First-principles data

CeBr4 [P2/c]
functional: r²SCAN+rVV10
mean Bader basin volume (Ce): 19.0 Å³
mean Bader basin volume (Br): 38.9 Å³

Li2VOF4 [Cc, no. 9]
functional: r²SCAN+U shifted to the HSE06 gap
refractive index at long wavelengths: 1.62
electronic permittivity: 2.61
refractive index at 589 nm: 1.64
birefringence at long wavelengths: 0.295
birefringence at 589 nm: 0.327
Abbe number: 34

CsBa2Cr2H11 [I4/mmm, no. 139]
functional: r²SCAN
electron density of states mass: 3.7 m_e
effective density of conduction states at 300 K: 1.8e+20 per cm³
distance to the next conduction band of its spin: 0.03 eV
hole mass: 29 m_e
hole density of states mass: 29 m_e
effective density of valence states at 300 K: 3.9e+21 per cm³

BaSrBiNbO6 [P222]
functional: r²SCAN
quadrupole coupling size (Nb): 8.07 MHz
highest NQR line (Nb): 1.28 MHz